Computed values

When GaSc2BP4 (space group Pm) is calculated with MGGAC, the density of states within about 0.2 eV of the Fermi level is 0.138 states/eV per atom.
We ran WC on InGa2Zn (space group P4/mmm, tetragonal) and found that its density of states within about 0.2 eV of the Fermi level is 0.398 states/eV per atom.
When Mg3Au2Cu (space group Cmmm, orthorhombic) is calculated with AM05, the density of states within about 0.2 eV of the Fermi level is 0.271 states/eV per atom.
When WPd2 (space group Immm, orthorhombic) is calculated with PET-OMAD-S (machine-learned potential), the bulk modulus is 249 GPa.
We ran HSE06 on NiAs-type NbS and found that its density of states within about 0.4 eV of the Fermi level is 0.499 states/eV per atom.
When LiScC (space group F-43m, cubic) is calculated with LDA, the bulk modulus is 120 GPa.
We ran r2SCAN on RbAgPtF6 (space group P312) and found that its energy of formation is -1.89 eV per atom.
When Nb3Au2 (space group I4/mmm, tetragonal) is calculated with mBEEF, the density of states within about 0.2 eV of the Fermi level is 0.649 states/eV per atom.
We ran PBEsol on Ti2TaNbC4 (space group P4mm) and found that its resistivity at 300 K is 18.0 μΩ cm.
We ran PBEsol on TiNiSi4 (space group R-3m, rhombohedral) (-1.5% uniaxial strain along [11-20]) and found that its volume is 14.4 Å³ per atom.
When L21 ZrPd2Al (+1% biaxial strain in the (001) plane) is calculated with MACE-MPA-0 (machine-learned potential), the lowest optical phonon at the zone centre (negative if imaginary) is 89.55 cm⁻¹.
We ran r2SCAN on RbPdO6Br (space group P312, trigonal) (remark: doubtful) and found that its hole mass (harmonic mean over directions) is 5.436 m_e.
We ran PBEsol on V5NbC2N4 (space group Amm2) and found that its lowest optical phonon at the zone centre (negative if imaginary) is 189.5 cm⁻¹, its electron-phonon coupling constant λ is 0.406 and its electrons' mean free path at 300 K is 5.665 nm.
We ran r2SCAN on Ca3ZnAl3Cd2 (space group P-62m, hexagonal) and found that its energy of formation is -0.31 eV per atom.
We ran r2SCAN+D3(BJ) on AsS2 (space group C2, monoclinic) and found that its calculated smallest direct gap is 2.221 eV.
We ran SevenNet-l3i5 (machine-learned potential) on NiSb2 (space group Fm-3m) (on the lattice of PtSb2) and found that its lowest optical phonon at the zone centre (negative if imaginary) is -58.43 cm⁻¹.
We ran WC on InSn3 (space group I4/mmm) (remark: doubtful) and found that its density of states within about 0.2 eV of the Fermi level is 0.439 states/eV per atom.
When In2Al2GaP4As (space group Imm2) is calculated with PBEsol, the calculated band gap is 1.26 eV.
We ran PBEsol on MgTiPtPd (space group F-43m, cubic) and found that its elastic constant C44 is 75.91 GPa, its Drude plasma energy (mean over directions) is 4.339 eV, its resistivity times mean free path, ρλ (mean over directions) is 10.01 10⁻¹⁶ Ω m² and its Poisson's ratio (Hill average) is 0.396.
We ran PBEsol on In3Al2P4Sb (space group R3m, rhombohedral) (on the lattice of In3Al2As4Sb) (remark: without LO-TO splitting) and found that its top optical phonon is 388 cm⁻¹.
When RaCd2P2 (space group P-3m1, trigonal) is calculated with HSE06, the lowest optical phonon at the zone centre (negative if imaginary) is 68.54 cm⁻¹.
We ran PET-OMat-S (machine-learned potential) on YOsGe3 (space group I4mm, tetragonal) and found that its shear modulus (Hill average) is 33.19 GPa, its Young's modulus (Hill average) is 89.95 GPa, its elastic constant C11 is 140.7 GPa, its elastic constant C12 is 84.01 GPa, its elastic constant C13 is 80.33 GPa and its elastic constant C33 is 160.4 GPa.
When NbSi3CGe3 (space group Amm2) is calculated with PBEsol, the lowest optical phonon at the zone centre (negative if imaginary) is -61.45 cm⁻¹.
We ran optB86b-vdW on NbIrCo (space group P6_3/mmc, hexagonal) (at 8 GPa) and found that its calculated band gap is 0.00 eV.
When In3GaP3As (space group Amm2, orthorhombic) (+3% biaxial strain in the (001) plane, other dimensions held) is calculated with GW (G0W0 from r2SCAN), the calculated band gap is 0.78 eV.
We ran r2SCAN on B3AlP3As (space group Amm2, orthorhombic) (at 1.5 GPa) and found that its longest distance from As to its first shell of neighbours is 2.260 Å and its change in volume is -1.152 %.
We ran PET-OMat-S (machine-learned potential) on La4RuZn (space group Cmmm) and found that its energy of formation is -0.09 eV per atom.
We ran MS0 on Zn4SSe2Te (space group Amm2) (remark: doubtful: it includes the strain energy of another functional's geometry) and found that its energy of formation is -0.62 eV per atom.
When SnMgSe2 (space group P63mc) (+1.6% uniaxial strain along [1-100], other dimensions held) is calculated with r2SCAN+rVV10, the lowest optical phonon at the zone centre (negative if imaginary) is 21.12 cm⁻¹.
We ran PET-OMat-S (machine-learned potential) on TaNiSi4 (space group R-3m, rhombohedral) and found that its elastic constant C44 is 85.16 GPa, its Poisson's ratio (Hill average) is 0.301, its longitudinal speed of sound in a polycrystal is 5.846 km/s, its transverse speed of sound in a polycrystal is 3.117 km/s and its elastic Debye temperature is 420.7 K.
When CdI2-type HfSe2 (+0.75% biaxial strain in the (0001) plane) is calculated with PET-OMat-S+D3(BJ) (machine-learned potential), the volume is 24.5 Å³ per atom.
When Ag2CdGeSeTe3 (space group Cm) is calculated with PBEsol, the volume is 29.7 Å³ per atom.